First-principles data

According to SevenNet-0 (machine-learned potential), Al₄BSb₅ [Imm2] has a heat of formation of 0.01 eV atom⁻¹.
According to r2SCAN, As substituting for Se in Na2MgSe2 [Ibam] (1 in 12) has a total spin moment ms of the cell of 0.999 μB and a max. atomic spin moment ms of 0.339 μB.
At the PBEsol level, the (100) surface of HfVSi [P4/nmm] (9.1 Å film) shows an electron work function of 4.16 eV.
According to PBE0@PBE, a (110) film of ZnSe (about 8 Å thick) has an E_vac − E_VBM of 6.77 eV.